Calculated properties

Crystal; Space group; System; Theory; Remark; Result
Se; C2/m; -; LDA; -; average Fermi velocity 5.617 10⁵ m/s
ordered Hf₀.₅Ti₀.₅N; P-6m2; -; r2SCAN; doubtful; average Fermi velocity 4.121 10⁵ m/s
SnZnPF; P4/mmm; -; r2SCAN; doubtful; average Fermi velocity 8.319 10⁵ m/s
NiGaZn₂; P4/mmm; (001) plane strained biaxially by +1.5%; PBEsol; doubtful; average Fermi velocity 7.036 10⁵ m/s
ordered Sn₀.₅Ge₀.₅; R-3m; -; PBEsol; doubtful; average Fermi velocity 7.140 10⁵ m/s
WAs; P6₃mc; -; r2SCAN; doubtful; average Fermi velocity 3.717 10⁵ m/s
AgAl; P-6m2; +2.4% uniaxial strain along [0001]; PBE; -; "average Fermi velocity 9.725 10⁵ m/s; σ (uniaxial, tension positive) 2.908 GPa"
FeAu₃; Pm-3m; -; WC; "not the ground state; doubtful"; average Fermi velocity 2.181 10⁵ m/s
Ni3Si; Pm-3m; -; WC; -; average Fermi velocity 1.648 10⁵ m/s
CaSn; Cmcm; constrained to the CaAg lattice; PBE+D3(BJ); doubtful; average Fermi velocity 4.387 10⁵ m/s
AuGa₂; P4/mmm; -; PBE; doubtful; average Fermi velocity 9.656 10⁵ m/s
Au₂InSn; P4/mmm; -; PBEsol; -; average Fermi velocity 11.16 10⁵ m/s
WMo3; Cmmm; -3% uniaxial strain along [010]; PBEsol; doubtful; "average Fermi velocity 7.249 10⁵ m/s; strain energy 13.57 meV atom⁻¹"
Ge₃C; P3m1; -; PBEsol; doubtful; average Fermi velocity 4.590 10⁵ m/s
Pt₂CoNi; I-4m2; constrained to the Fe₂CoNi lattice; PBEsol; -; "average Fermi velocity 2.785 10⁵ m/s; spin polarisation near the Fermi level -2.57 %; direction-averaged Drude plasma frequency 5.843 eV; unscreened plasma energy in the basal plane 6.221 eV; Drude ħω_p (c-axis component) 5.004 eV; mean ρ0 × λ over crystal directions 5.236 10⁻¹⁶ Ω m²"
Ti2Ag; I4/mmm; on the lattice of Zr2Ag; LDA; -; average Fermi velocity 3.032 10⁵ m/s
MgPb; Pmma; -; PBE; -; average Fermi velocity 11.19 10⁵ m/s
LiIr; P-6m2; [0001]–[11-20] shear strain: +2.25%; PBEsol; doubtful; average Fermi velocity 4.998 10⁵ m/s
LaGaGe; P-6m2; -; PBE; -; average Fermi velocity 4.245 10⁵ m/s
NiAs-type NiS; -; (11-20) plane strained biaxially by +2.4%; PBE+D2; doubtful; average Fermi velocity 3.150 10⁵ m/s
ordered MnS₀.₅Se₀.₅; P-6m2; ε_[1-100] = -2%, uniaxial; PBE; -; "average Fermi velocity 2.882 10⁵ m/s; maximum spin magnetic moment on a single atom 3.471 Bohr magnetons"
L12 Ni3Ge; Pm-3m; -; PBEsol; -; average Fermi velocity 1.649 10⁵ m/s
body-centered cubic Ag; -; -; vdW-DF-cx; -; "average Fermi velocity 13.99 10⁵ m/s; elastic tensor component C11 107.2 GPa; elastic tensor component C12 114.3 GPa; elastic tensor component C44 72.94 GPa"
RuCoNi; I4mm; constrained to the FeCoNi lattice; PBEsol; -; "average Fermi velocity 3.090 10⁵ m/s; spin polarisation near the Fermi level -1.71 %; direction-averaged Drude plasma frequency 6.654 eV; unscreened plasma energy in the basal plane 7.148 eV; Drude ħω_p (c-axis component) 5.537 eV; mean ρ0 × λ over crystal directions 4.570 10⁻¹⁶ Ω m²"
hcp Ru; P6₃/mmc; -; PBE; doubtful; average Fermi velocity 6.573 10⁵ m/s
AgFeNiAl; F-43m; -; LDA; -; "average Fermi velocity 2.935 10⁵ m/s; maximum spin magnetic moment on a single atom 2.696 Bohr magnetons"
WC; P6₃mc; constrained to the WN lattice; r2SCAN; -; average Fermi velocity 3.936 10⁵ m/s
AuSn₃; Fm-3m; -; PBE+D3(BJ); doubtful; average Fermi velocity 9.971 10⁵ m/s
InGaNSb; R3m; (0001) plane strained biaxially by +2.4%; r²SCAN+D3(BJ); doubtful; average Fermi velocity 4.875 10⁵ m/s
NiGeSe₂; P4mm; -; optB86b-vdW; -; average Fermi velocity 4.308 10⁵ m/s
InSe; P6₃/mmc; constrained to the InTe lattice; PBEsol; doubtful; average Fermi velocity 5.198 10⁵ m/s
B2 PdMn; -; -; PBE; "not the ground state; doubtful"; average Fermi velocity 5.102 10⁵ m/s